Task: estimate the PBEsol+DMFT result for V<sub>N</sub>[0] (next to 4 Ti and 2 Zr) in CrTi<sub>2</sub>ZrN<sub>4</sub> (P4/mmm, #123) (32-atom cell).
Answer: largest long-lived d-shell local moment in the paramagnetic state 3.026 Bohr magnetons and largest instantaneous d-shell magnetic moment 3.317 Bohr magnetons

Q: What does PBEsol+DMFT give for substitutional Rb on the K site in tetragonal potassium tetraoxoruthenate(VII) (I4_1/a, #88) (1 in 4)?
A: The largest long-lived d-shell local moment in the paramagnetic state is 0.590 Bohr magnetons and the largest instantaneous d-shell magnetic moment is 1.725 Bohr magnetons.

Task: estimate the PBEsol+DMFT result for V<sub>Sn</sub>[0] in Ta<sub>2</sub>Fe<sub>3</sub>Sn (P6<sub>3</sub>/mmc, #194) (36-atom cell).
Answer: largest long-lived d-shell local moment in the paramagnetic state 1.424 Bohr magnetons and largest instantaneous d-shell magnetic moment 2.196 Bohr magnetons

Q: What does PBEsol+DMFT give for Co<sub>Nb</sub> (5-fold site) in γ-Nb<sub>4</sub>N<sub>3</sub> (I4/mmm, #139) (1 in 20)?
A: The largest long-lived d-shell local moment in the paramagnetic state is 1.829 Bohr magnetons and the largest instantaneous d-shell magnetic moment is 1.974 Bohr magnetons.

Task: estimate the PBEsol+DMFT result for Ag<sub>3</sub>NbSe<sub>2</sub>Te<sub>2</sub> (Cmm2, #35).
Answer: largest long-lived d-shell local moment in the paramagnetic state 0.000 Bohr magnetons and largest instantaneous d-shell magnetic moment 1.701 Bohr magnetons

Task: estimate the PBEsol+DMFT result for the (001) facet of ZrNiSi (I4/mmm, #139) (12.9 Å film).
Answer: largest long-lived d-shell local moment in the paramagnetic state 0.070 Bohr magnetons, largest instantaneous d-shell magnetic moment 1.010 Bohr magnetons and mass enhancement m*/m 1.143

Task: estimate the PBEsol+DMFT result for a (110)-oriented slab of Co<sub>4</sub>Cu (about 12 Å thick ({210} on the underlying cubic axes)).
Answer: largest long-lived d-shell local moment in the paramagnetic state 1.633 Bohr magnetons, largest instantaneous d-shell magnetic moment 1.874 Bohr magnetons and mass enhancement m*/m 3.562

Task: estimate the PBEsol+DMFT result for Cu<sub>4</sub>MnTe<sub>4</sub> (I-42m, #121).
Answer: largest long-lived d-shell local moment in the paramagnetic state 3.677 Bohr magnetons and largest instantaneous d-shell magnetic moment 3.801 Bohr magnetons

Task: estimate the PBEsol+DMFT result for ZrCoGe (P4/nmm, #129).
Answer: largest long-lived d-shell local moment in the paramagnetic state 0.239 Bohr magnetons, largest instantaneous d-shell magnetic moment 1.425 Bohr magnetons and mass enhancement m*/m 1.272

Task: estimate the PBEsol+DMFT result for Ni<sub>Ir</sub> in Mg<sub>4</sub>IrPtSn<sub>2</sub> (P-6m2, #187) (1 in 4).
Answer: largest long-lived d-shell local moment in the paramagnetic state 0.022 Bohr magnetons and largest instantaneous d-shell magnetic moment 0.900 Bohr magnetons

Q: What does PBEsol+DMFT give for the (0001) facet of Co<sub>2</sub>Se<sub>3</sub> (R-3c, #167) (5.2 Å film)?
A: The largest long-lived d-shell local moment in the paramagnetic state is 0.744 Bohr magnetons, the largest instantaneous d-shell magnetic moment is 1.626 Bohr magnetons and the mass enhancement m*/m is 1.724.

Task: estimate the PBEsol+DMFT result for Pt<sub>Ir</sub> in TiFeIrGa (F-43m, #216) (1 in 8).
Answer: largest long-lived d-shell local moment in the paramagnetic state 0.341 Bohr magnetons and largest instantaneous d-shell magnetic moment 1.718 Bohr magnetons